Computed values

Formula  Symmetry  Method  Result
Ba₄CoOs₂O₁₂  R-3m  HSE06 hybrid DFT  calculated band gap 0.69 eV
LiThF₅  I4₁/a  HSE06 hybrid DFT  calculated least direct gap 9.36 eV; calculated band gap with spin-orbit coupling 9.12 eV; calculated least direct gap with spin-orbit coupling 9.14 eV
Pd6Au2Zn  C2/m  r2SCAN meta-GGA  elastic constant (C11) 234 GPa; elastic constant (C12) 154 GPa; elastic constant (C13) 128 GPa; elastic constant (C22) 206 GPa; elastic constant (C23) 156 GPa; elastic constant (C33) 231 GPa
Sc₂Ni₃Ga₅  Cmc2₁  r2SCAN meta-GGA  electrons per atom (filled shells, Sc 3d) 1.9; band centre from the Fermi level (filled shells, Sc 3d) -2.10 eV; electrons per atom (filled shells, Ni 3d) 8.9; band centre from the Fermi level (filled shells, Ni 3d) -2.04 eV; electrons per atom (filled shells, Ga 4s) 1.1; band centre from the Fermi level (filled shells, Ga 4s) -6.75 eV